{"compound": "gaseous ZrCl3(OCH2CF3)", "system": "name: trichloro(2,2,2-trifluoroethoxo)zirconium", "method": "G0W0@ωB97X-D3(BJ)//ωB97X-D3(BJ)", "remark": "not checked against measurements", "binding energy of the occupied level numbered 13 from the HOMO, degenerate sets counted once [eV]": 17.4, "binding energy of the occupied level numbered 14 from the HOMO, degenerate sets counted once [eV]": 17.5, "binding energy of the occupied level numbered 15 from the HOMO, degenerate sets counted once [eV]": 19.6, "binding energy of the occupied level numbered 16 from the HOMO, degenerate sets counted once [eV]": 20.8, "binding energy of the occupied level numbered 17 from the HOMO, degenerate sets counted once [eV]": 22.9, "binding energy of the occupied level numbered 18 from the HOMO, degenerate sets counted once [eV]": 24.6}
{"compound": "gaseous IrMeCl", "system": "name: chloro(methyl)iridium", "method": "G0W0@ωB97X-D3(BJ)//ωB97X-D3(BJ)", "remark": "not checked against measurements; a ground state's spin is unsure", "binding energy of the occupied level numbered 13 from the HOMO, degenerate sets counted once [eV]": 15.2, "binding energy of the occupied level numbered 14 from the HOMO, degenerate sets counted once [eV]": 15.5, "binding energy of the occupied level numbered 15 from the HOMO, degenerate sets counted once [eV]": 23.0, "binding energy of the occupied level numbered 16 from the HOMO, degenerate sets counted once [eV]": 24.3}
{"compound": "gaseous SeBr3", "system": "name: selenium tribromide", "method": "G0W0@ωB97X-D3(BJ)//ωB97X-D3(BJ)", "remark": "not checked against measurements", "binding energy of the occupied level numbered 13 from the HOMO, degenerate sets counted once [eV]": 21.8, "binding energy of the occupied level numbered 14 from the HOMO, degenerate sets counted once [eV]": 24.1, "binding energy of the occupied level numbered 15 from the HOMO, degenerate sets counted once [eV]": 24.5, "binding energy of the occupied level numbered 16 from the HOMO, degenerate sets counted once [eV]": 26.4}
{"compound": "gaseous CF3CH2OCF2CHF2", "system": "name: 1,1,2,2-tetrafluoroethyl 2,2,2-trifluoroethyl ether", "method": "G0W0@ωB97X-D3(BJ)//ωB97X-D3(BJ)", "remark": "not checked against measurements", "binding energy of the occupied level numbered 13 from the HOMO, degenerate sets counted once [eV]": 20.1, "binding energy of the occupied level numbered 14 from the HOMO, degenerate sets counted once [eV]": 20.7, "binding energy of the occupied level numbered 15 from the HOMO, degenerate sets counted once [eV]": 20.9, "binding energy of the occupied level numbered 16 from the HOMO, degenerate sets counted once [eV]": 22.6, "binding energy of the occupied level numbered 17 from the HOMO, degenerate sets counted once [eV]": 23.3, "binding energy of the occupied level numbered 18 from the HOMO, degenerate sets counted once [eV]": 25.2}
{"compound": "gaseous Fe(CO)3(NMe3)", "system": "name: tricarbonyl(trimethylamine)iron", "method": "G0W0@ωB97X-D3(BJ)//ωB97X-D3(BJ)", "remark": "not checked against measurements", "binding energy of the occupied level numbered 13 from the HOMO, degenerate sets counted once [eV]": 14.7, "binding energy of the occupied level numbered 14 from the HOMO, degenerate sets counted once [eV]": 15.0, "binding energy of the occupied level numbered 15 from the HOMO, degenerate sets counted once [eV]": 15.0, "binding energy of the occupied level numbered 16 from the HOMO, degenerate sets counted once [eV]": 15.0, "binding energy of the occupied level numbered 17 from the HOMO, degenerate sets counted once [eV]": 15.3, "binding energy of the occupied level numbered 18 from the HOMO, degenerate sets counted once [eV]": 17.0}
{"compound": "gaseous Zn(CF3)", "system": "name: (trifluoromethyl)zinc", "method": "G0W0@ωB97X-D3(BJ)//ωB97X-D3(BJ)", "remark": "not checked against measurements", "binding energy of the occupied level numbered 13 from the HOMO, degenerate sets counted once [eV]": 37.4, "binding energy of the occupied level numbered 14 from the HOMO, degenerate sets counted once [eV]": 39.9}
{"compound": "gaseous Ir(C5Me5)(C2H4)", "system": "name: (ethylene)(pentamethylcyclopentadienyl)iridium", "method": "G0W0@ωB97X-D3(BJ)//ωB97X-D3(BJ)", "remark": "not checked against measurements", "binding energy of the occupied level numbered 13 from the HOMO, degenerate sets counted once [eV]": 13.9, "binding energy of the occupied level numbered 14 from the HOMO, degenerate sets counted once [eV]": 14.1, "binding energy of the occupied level numbered 15 from the HOMO, degenerate sets counted once [eV]": 14.7, "binding energy of the occupied level numbered 16 from the HOMO, degenerate sets counted once [eV]": 14.8, "binding energy of the occupied level numbered 17 from the HOMO, degenerate sets counted once [eV]": 15.3, "binding energy of the occupied level numbered 18 from the HOMO, degenerate sets counted once [eV]": 15.7}
{"compound": "gaseous CoCp(CO)(PH3)", "system": "name: carbonyl(cyclopentadienyl)(phosphine)cobalt", "method": "G0W0@ωB97X-D3(BJ)//ωB97X-D3(BJ)", "remark": "not checked against measurements", "binding energy of the occupied level numbered 13 from the HOMO, degenerate sets counted once [eV]": 15.0, "binding energy of the occupied level numbered 14 from the HOMO, degenerate sets counted once [eV]": 17.5, "binding energy of the occupied level numbered 15 from the HOMO, degenerate sets counted once [eV]": 18.0, "binding energy of the occupied level numbered 16 from the HOMO, degenerate sets counted once [eV]": 18.1, "binding energy of the occupied level numbered 17 from the HOMO, degenerate sets counted once [eV]": 21.4, "binding energy of the occupied level numbered 18 from the HOMO, degenerate sets counted once [eV]": 22.5}
{"compound": "gaseous V(NMe2)3", "system": "name: tris(dimethylamido)vanadium", "method": "G0W0@ωB97X-D3(BJ)//ωB97X-D3(BJ)", "remark": "not checked against measurements", "binding energy of the occupied level numbered 13 from the HOMO, degenerate sets counted once [eV]": 12.9, "binding energy of the occupied level numbered 14 from the HOMO, degenerate sets counted once [eV]": 13.6, "binding energy of the occupied level numbered 15 from the HOMO, degenerate sets counted once [eV]": 14.7, "binding energy of the occupied level numbered 16 from the HOMO, degenerate sets counted once [eV]": 14.9, "binding energy of the occupied level numbered 17 from the HOMO, degenerate sets counted once [eV]": 15.2, "binding energy of the occupied level numbered 18 from the HOMO, degenerate sets counted once [eV]": 15.3}
{"compound": "gaseous RhCp(CO)(NMe3)", "system": "name: carbonyl(cyclopentadienyl)(trimethylamine)rhodium", "method": "G0W0@ωB97X-D3(BJ)//ωB97X-D3(BJ)", "remark": "not checked against measurements", "binding energy of the occupied level numbered 13 from the HOMO, degenerate sets counted once [eV]": 14.4, "binding energy of the occupied level numbered 14 from the HOMO, degenerate sets counted once [eV]": 14.5, "binding energy of the occupied level numbered 15 from the HOMO, degenerate sets counted once [eV]": 14.6, "binding energy of the occupied level numbered 16 from the HOMO, degenerate sets counted once [eV]": 14.6, "binding energy of the occupied level numbered 17 from the HOMO, degenerate sets counted once [eV]": 16.6, "binding energy of the occupied level numbered 18 from the HOMO, degenerate sets counted once [eV]": 16.9}
{"compound": "gaseous SnMe2(vinyl)", "system": "name: dimethyl(vinyl)tin", "method": "G0W0@ωB97X-D3(BJ)//ωB97X-D3(BJ)", "remark": "not checked against measurements", "binding energy of the occupied level numbered 13 from the HOMO, degenerate sets counted once [eV]": 23.9}
{"compound": "gaseous W(CO)5(py)", "system": "name: pentacarbonyl(pyridine)tungsten", "method": "G0W0@ωB97X-D3(BJ)//ωB97X-D3(BJ)", "remark": "not checked against measurements", "binding energy of the occupied level numbered 13 from the HOMO, degenerate sets counted once [eV]": 15.0, "binding energy of the occupied level numbered 14 from the HOMO, degenerate sets counted once [eV]": 15.2, "binding energy of the occupied level numbered 15 from the HOMO, degenerate sets counted once [eV]": 15.3, "binding energy of the occupied level numbered 16 from the HOMO, degenerate sets counted once [eV]": 15.8, "binding energy of the occupied level numbered 17 from the HOMO, degenerate sets counted once [eV]": 16.0, "binding energy of the occupied level numbered 18 from the HOMO, degenerate sets counted once [eV]": 17.1}